Within r²SCAN+rVV10, an F atom (in C2F3O2; bonded to C; one of 3 alike) of reacted CF3COOH (split into C2F3O2 (on Hf) and H (on O)) on bare monoclinic HfO2(-111) (coverage 0.76 per nm²) (remark: other products may be lower) is found to have a F-C bond distance of 1.33 Å and a Δz above the uppermost heavy atom of the adsorbate-free surface of 2.7 Å.

An F atom (bonded to C; one of 6 alike) of intact adsorbed hexafluoroacetylacetone (enol) on fluorinated wurtzite ZnO(10-10), with 11.9 F per nm² (coverage 0.75 per nm²) was studied in r²SCAN+rVV10 (remark: the surface is metastable, as it has a lower form; at best metastable, as a reacted form is lower; a bond of the surface opens), where its F-C bond distance equals 1.34 Å and its Δz above the uppermost heavy atom of the adsorbate-free surface equals 2.7 Å.